Within a collision-limit estimate on ωB97M-V//PBE0-D3(BJ), the gas-phase reaction MgEtCl → MgCl + Et (remark: not checked against measurements) is found to have a log10 of an upper bound on the high-pressure rate constant in s⁻¹ at 200 °C of -8.7, a log10 of an upper bound on the high-pressure rate constant in s⁻¹ at 300 °C of -4.0 and a log10 of an upper bound on the high-pressure rate constant in s⁻¹ at 400 °C of -0.7. Within a collision-limit estimate on PBE0-D3(BJ), the gas-phase reaction [WO2Cl2]2 → 2 WO2Cl2 (remark: not checked against measurements) is found to have a log10 of an upper bound on the high-pressure rate constant in s⁻¹ at 200 °C of 12.4. the gas-phase reaction W(O)Et4 → W(O)Et3 + Et was studied in a collision-limit estimate on ωB97M-V//PBE0-D3(BJ) (remark: not checked against measurements), where its log10 of an upper bound on the high-pressure rate constant in s⁻¹ at 200 °C equals 2.8, its log10 of an upper bound on the high-pressure rate constant in s⁻¹ at 300 °C equals 6.0 and its log10 of an upper bound on the high-pressure rate constant in s⁻¹ at 400 °C equals 8.3. Within a collision-limit estimate on CCSD(T)//PBE0-D3(BJ), the gas-phase reaction Bi(NMe2)3 → Bi(NMe2)2 + NMe2 (remark: not checked against measurements) is found to have a log10 of an upper bound on the high-pressure rate constant in s⁻¹ at 200 °C of -1.3, a log10 of an upper bound on the high-pressure rate constant in s⁻¹ at 300 °C of 2.4 and a log10 of an upper bound on the high-pressure rate constant in s⁻¹ at 400 °C of 5.0. Within a collision-limit estimate on ωB97M-V//PBE0-D3(BJ), the gas-phase reaction MoCl3(NH2)2 → MoCl3(NH2) + NH2 (remark: not checked against measurements) is found to have a log10 of an upper bound on the high-pressure rate constant in s⁻¹ at 200 °C of -5.8, a log10 of an upper bound on the high-pressure rate constant in s⁻¹ at 300 °C of -1.4 and a log10 of an upper bound on the high-pressure rate constant in s⁻¹ at 400 °C of 1.7. the gas-phase reaction TiCp2H2 → TiCp2H + H was studied in a collision-limit estimate on CCSD(T)//PBE0-D3(BJ) (remark: not checked against measurements), where its log10 of an upper bound on the high-pressure rate constant in s⁻¹ at 200 °C equals -9.6, its log10 of an upper bound on the high-pressure rate constant in s⁻¹ at 300 °C equals -5.1 and its log10 of an upper bound on the high-pressure rate constant in s⁻¹ at 400 °C equals -1.9. the gas-phase reaction GeCl3Br → GeCl3 + Br was studied in a collision-limit estimate on ωB97M-V//PBE0-D3(BJ) (remark: not checked against measurements), where its log10 of an upper bound on the high-pressure rate constant in s⁻¹ at 200 °C equals -15.9, its log10 of an upper bound on the high-pressure rate constant in s⁻¹ at 300 °C equals -10.1 and its log10 of an upper bound on the high-pressure rate constant in s⁻¹ at 400 °C equals -6.1. Within a collision-limit estimate on ωB97M(2)//PBE0-D3(BJ), the gas-phase reaction GeH3(OEt) → GeH2(OEt) + H (remark: not checked against measurements) is found to have a log10 of an upper bound on the high-pressure rate constant in s⁻¹ at 200 °C of -21.6, a log10 of an upper bound on the high-pressure rate constant in s⁻¹ at 300 °C of -14.8 and a log10 of an upper bound on the high-pressure rate constant in s⁻¹ at 400 °C of -10.1. the gas-phase reaction Hf(MeCp)(NMe2)3 → Hf(MeCp)(NMe2)2 + NMe2 was studied in a collision-limit estimate on PBE0-D3(BJ) (remark: not checked against measurements), where its log10 of an upper bound on the high-pressure rate constant in s⁻¹ at 200 °C equals -19.2, its log10 of an upper bound on the high-pressure rate constant in s⁻¹ at 300 °C equals -12.4 and its log10 of an upper bound on the high-pressure rate constant in s⁻¹ at 400 °C equals -7.6. the gas-phase reaction AlH2(NCO) → AlH2 + NCO was studied in a collision-limit estimate on PBE0-D3(BJ) (remark: not checked against measurements), where its log10 of an upper bound on the high-pressure rate constant in s⁻¹ at 200 °C equals -37.8, its log10 of an upper bound on the high-pressure rate constant in s⁻¹ at 300 °C equals -28.0 and its log10 of an upper bound on the high-pressure rate constant in s⁻¹ at 400 °C equals -21.2. Within a collision-limit estimate on PBE0-D3(BJ), the gas-phase reaction Pt(CO)3(PH3) → Pt(CO)2(PH3) + CO (remark: not checked against measurements; at the collision or kT/h limit) is found to have a log10 of an upper bound on the high-pressure rate constant in s⁻¹ at 400 °C of 13.1. the gas-phase reaction TiCl3(OiPr) → TiCl3 + OiPr was studied in a collision-limit estimate on ωB97M(2)//PBE0-D3(BJ) (remark: not checked against measurements), where its log10 of an upper bound on the high-pressure rate constant in s⁻¹ at 200 °C equals -27.0, its log10 of an upper bound on the high-pressure rate constant in s⁻¹ at 300 °C equals -18.9 and its log10 of an upper bound on the high-pressure rate constant in s⁻¹ at 400 °C equals -13.2. Within a collision-limit estimate on PBE0-D3(BJ), the gas-phase reaction HfF4(OH2) → HfF4 + H2O (remark: not checked against measurements) is found to have a log10 of an upper bound on the high-pressure rate constant in s⁻¹ at 200 °C of 8.8, a log10 of an upper bound on the high-pressure rate constant in s⁻¹ at 300 °C of 10.0 and a log10 of an upper bound on the high-pressure rate constant in s⁻¹ at 400 °C of 10.9. Within a collision-limit estimate on r2SCAN-D4//PBE0-D3(BJ), the gas-phase reaction WCl3(OH)3 → WCl3(OH)2 + OH (remark: not checked against measurements) is found to have a log10 of an upper bound on the high-pressure rate constant in s⁻¹ at 200 °C of -16.1, a log10 of an upper bound on the high-pressure rate constant in s⁻¹ at 300 °C of -10.1 and a log10 of an upper bound on the high-pressure rate constant in s⁻¹ at 400 °C of -5.9. the gas-phase reaction [BH2(NEt2)]2 → 2 BH2(NEt2) was studied in a collision-limit estimate on ωB97M(2)//PBE0-D3(BJ) (remark: not checked against measurements; at the collision or kT/h limit), where its log10 of an upper bound on the high-pressure rate constant in s⁻¹ at 300 °C equals 13.1. the gas-phase reaction CH2 → CH + H was studied in a collision-limit estimate on CCSD(T)//PBE0-D3(BJ) (remark: not checked against measurements), where its log10 of an upper bound on the high-pressure rate constant in s⁻¹ at 200 °C equals -30.1, its log10 of an upper bound on the high-pressure rate constant in s⁻¹ at 300 °C equals -22.1 and its log10 of an upper bound on the high-pressure rate constant in s⁻¹ at 400 °C equals -16.4.